Simulation summary

Ta3V3Rh2 in Pmm2 / r2SCAN meta-GGA / hyperbolic bandwidth 0.00 eV / absorptive part ε2 of the interband dielectric function averaged from 800 to 2500 nm 65
K2ThSnTe4 in P2/m / r2SCAN+SOC / hole-band spin splitting 0.00 meV / coefficient α of the SOC-induced valence-band spin splitting 0.00 eV Å / spin splitting ΔCB 0.00 meV / linear spin-splitting coefficient of the conduction band 0.00 eV Å